An O atom (bonded to 3 In and 1 Zn; 2.66 Å from the defect) at an O vacancy holding one H (charge +1; as H on metal; the missing O was bonded to 2 Ga and 1 Zn; nearest metals Ga at 1.8 Å, Ga at 2.0 Å, Zn at 2.7 Å, Zn at 2.9 Å and Zn at 3.2 Å) in amorphous phase of InGaZnO4 (3 K/ps quench) was studied in r²SCAN (remark: such values missed their lab check; a learned potential made the glass), where its ¹⁷O NMR quadrupolar coupling parameter C_Q equals -1.46 MHz and its asymmetry parameter η of the electric field gradient tensor equals 0.47.